First-principles data

According to GGA-PBEsol, tetragonal Ta<sub>3</sub>Ni<sub>4</sub> in I4/mmm (remark: without LO-TO splitting) has a highest phonon wavenumber at q = 0 (without LO–TO splitting) of 247 1/cm.
At the r²SCAN level, trigonal GeC (germanium carbide) in P3m1 (remark: without LO-TO splitting) shows a highest phonon wavenumber at q = 0 (without LO–TO splitting) of 784 1/cm.
According to PET-OMat-S (machine-learned potential), rhombohedral Ni<sub>2</sub>ZnSn<sub>4</sub> in R-3m (remark: without LO-TO splitting) has a highest phonon wavenumber at q = 0 (without LO–TO splitting) of 202 1/cm.
According to r²SCAN, cubic TaNiCo<sub>4</sub> in F-43m (remark: doubtful; without LO-TO splitting) has a highest phonon wavenumber at q = 0 (without LO–TO splitting) of 394 1/cm.
At the r2SCAN+rVV10 level, FeGe2C6P6 in P-31m (remark: without LO-TO splitting) shows a highest phonon wavenumber at q = 0 (without LO–TO splitting) of 1285 1/cm.
According to PET-OMat-S (machine-learned potential), Na3CaYS4 in P-43m (remark: without LO-TO splitting) has a highest phonon wavenumber at q = 0 (without LO–TO splitting) of 311 1/cm.
At the GGA-PBEsol level, orthorhombic Rb<sub>2</sub>PdO<sub>2</sub> in Immm (remark: without LO-TO splitting) shows a highest phonon wavenumber at q = 0 (without LO–TO splitting) of 502 1/cm.
At the PET-OMAD-S (machine-learned potential) level, rhombohedral BePb<sub>3</sub>Te<sub>3</sub>S in R3m (remark: without LO-TO splitting) shows a highest phonon wavenumber at q = 0 (without LO–TO splitting) of 569 1/cm.
At the GGA-PBEsol level, trigonal KYCoCl<sub>6</sub> in P312 (remark: without LO-TO splitting) shows a highest phonon wavenumber at q = 0 (without LO–TO splitting) of 271 1/cm.
At the SevenNet-l3i5 (machine-learned potential) level, tetragonal Sc<sub>4</sub>RhCo<sub>3</sub> in P4/mmm (remark: without LO-TO splitting) shows a highest phonon wavenumber at q = 0 (without LO–TO splitting) of 294 1/cm.
According to vdW-DF3-opt2, rhombohedral CaCu<sub>2</sub>Al in R-3m (remark: without LO-TO splitting) has a highest phonon wavenumber at q = 0 (without LO–TO splitting) of 334 1/cm.
According to PET-OMat-S (machine-learned potential), Ni5Cu2Al7 in Cmmm (remark: without LO-TO splitting) has a highest phonon wavenumber at q = 0 (without LO–TO splitting) of 340 1/cm.